Formula & Space group & Method & Result \\
\hline
Ba$_4$Nb$_2$TeO$_{12}$ & R3m & DFT-r2SCAN & C$_{11}$ 217 GPa; C$_{12}$ 75.2 GPa; C$_{13}$ 60.0 GPa; C$_{33}$ 166 GPa; C$_{44}$ 47.4 GPa; C$_{14}$ 18.1 GPa \\
C28H18Br4CoF2N2O2 & C2 & r2SCAN+rVV10 & energy separation to the next valence band of the same spin 0.44 eV; energy offset to the valence-band maximum of the other spin channel 0.08 eV \\
Ti$_5$CuGa$_4$ & P4/mmm & DFT-r2SCAN & C$_{11}$ 220 GPa; C$_{12}$ 66.8 GPa; C$_{13}$ 97.1 GPa; C$_{33}$ 195 GPa; C$_{44}$ 112 GPa; C$_{66}$ 55.8 GPa \\
Y$_3$MgIn$_4$Te$_8$ & R$\bar{3}$m & r2SCAN+rVV10 & interband ε$_2$ averaged over 800–2500 nm 2.5 \\
CuC$_3$N$_3$H$_4$Cl & P$\bar{1}$ & DFT-HSE06 & calculated band gap 3.78 eV \\
ordered BaIn$_{0.5}$Ga$_{3.5}$ & P$\bar{4}$m2 & DFT-r2SCAN & interband ε$_2$ averaged over 800–2500 nm 30 \\
MgIrPdSn & F-43m & DFT-r2SCAN & unscreened Drude plasma energy 6.47 eV; lowest plasmon energy 17.89 eV; Q$_{LSP}$ (−ε′/ε″) at 633 nm 0.36; solar absorptance α$_s$ (opaque) 36 %; visible light transmittance of a 10 nm film 45 %; interband ε$_2$ averaged over 800–2500 nm 19 \\
SrLa$_4$P$_5$ & Immm & r2SCAN+rVV10 & intensity reflection coefficient at 450 nm 26 %; intensity reflection coefficient at 550 nm 27 %; intensity reflection coefficient at 633 nm 27 %; intensity reflection coefficient at 650 nm 27 % \\